First-principles data

crystal, symmetry, system, theory, remark, ionization energy [eV], lab value
SrSnS2, P21/m, "(010)-oriented surface, 8.3 Å thin film", r2SCAN, -, 4.58, -
Ba2AuP, R3m, "(11-20) surface, 6.8 Å film", HISS+SOC, -, 3.35, -
InGaAl3Sb5, Cm, "(010)-oriented surface, 6.6 Å thin film", HSE06, -, 5.19, -
rock-salt lead telluride, -, "(110)-oriented surface, 13.7 Å thin film", LDA, -, 5.00, PbTe (Fm-3m): ionisation energy 5 eV (sum of gap and electron affinity)
Sr2SnI6, C2/m, "sheet, 2 layers", HLE17, -, 7.63, -
strontium trisulfide (SrS3), -, "thin film exposing the (100) face, thickness ~13 Å, O replacing the outermost S atoms", r2SCAN, "doubtful: the cells may differ in a second way, such as a distortion that only some of them made, so their differences needn't come from the stated change", 4.67, -
LiCrBr4, P2/m, "nanosheet, 2-layer stack", TASK, -, 6.81, -
Pb2CdSeTe2, Imm2, "(100)-oriented surface, 8.7 Å thin film", vdW-DF2, -, 4.97, -
Cd2P3I, C2/c, "(010)-oriented surface, 4.6 Å thin film", BEEF-vdW, -, 4.57, -
CrPS3Te, C2/m, "nanosheet, layer number N = 1", r²SCAN+rVV10, -, 6.09, -
ScIn2N3, Immm, "(010) surface, 4.6 Å film", SCAN+rVV10, -, 4.35, -
SnBr2, P-3m1, "sheet, 4 layers", MS-PBEl, -, 6.28, -
UPb2TeO8, P21/c, "(001)-oriented surface, 4.0 Å thin film", LDA+U, -, 6.22, -
dysprosium vanadate (DyVO4), I41/a, "(001)-oriented surface, 5.6 Å thin film", HSE06, -, 8.47, -
ThCu2P2, P-3m1, "(11-20)-oriented surface, 5.9 Å thin film", r2SCAN, -, 3.73, -
diindium pentatelluride (In2Te5), C2/m, "nanosheet, 2-layer stack", rVV10, -, 5.06, -